crystal; space group; theory; remark; result
Zn₄S₃O; P-43m, No. 215; PBEsol; doubtful: it includes the strain energy of another functional's geometry; E_mix (ref. ZnO and ZnS, both F-43m) 70.03 meV per atom
Zn2SO; P-4m2; LDA+U; doubtful: it includes the strain energy of another functional's geometry; E_mix (ref. ZnO and ZnS, both F-43m) 102.6 meV per atom
Zn₄SO₃; P-43m, No. 215; BLYP; -; "E_mix (ref. ZnO and ZnS, both F-43m) 93.74 meV per atom; ν_H 0.331; polycrystalline longitudinal sound velocity 5.266 km s⁻¹; transverse sound velocity v_t of the polycrystalline aggregate 2.646 km s⁻¹; elastic Debye temperature θ_D 361.0 K"